Crystal  Space group  System  Functional  Remark  Vertical emission energy for radiative electron capture at charge state 0 [eV]  Vertical electron photoionization energy of the defect in charge state -1 [eV]
ordered Hf0.5Zr0.5O2  Pc  substitutional aluminum on the hafnium site (AlHf), N↑ − N↓ equivalent to 1 μB at q = 0 and 0 μB at q = -1  DD-r2SCAN  the same atoms are lower as another defect; such values missed their lab check  3.30  6.20